Compound	Space group	Case	Theory	ΔV/V0 [%]
Pb2NiN2	I4/mmm	at 4 GPa	rev-vdW-DF2	-6.561
CdCoO3	P4/mmm	at 8 GPa	PBEsol	-4.132
Ag2CuSn	P3m1	under an applied pressure of 5 GPa	r2SCAN	-5.026
NaLiClI	R3m	under an applied pressure of 2 GPa	PBE	-7.749
BaSrZr2S6	P-6m2	under an applied pressure of 0.5 GPa	PBEsol	-1.017
BaCaHf2O6	P4/mmm	under an applied pressure of 3 GPa	PBE	-1.807
LiAgB2Si2	P-3m1	under an applied pressure of 1.5 GPa	PBE	-1.984
Ta5NbN6	R3	under an applied pressure of 12 GPa	PBEsol	-4.331
LaScO3	P3m1	under an applied pressure of 1.5 GPa	r2SCAN	-1.229
ordered Al0.5Ga0.5	P4/mmm	under an applied pressure of 8 GPa	PBE	-9.423
TaSi	P63/mmc	under an applied pressure of 4.5 GPa	LDA	-3.131
MoVS4	P-6m2	under an applied pressure of 1.5 GPa	rev-vdW-DF2	-2.998
InGa4P5	R3m	at 1.5 GPa	PBEsol	-1.788
Zr5CN4	R-3m	under an applied pressure of 4 GPa	PBEsol	-1.474
1T-PtTe2	-	under an applied pressure of 1.5 GPa	PBE+D3(BJ)	-1.962
Ge2As2Te5	P-3m1	under an applied pressure of 3 GPa	rev-vdW-DF2	-5.541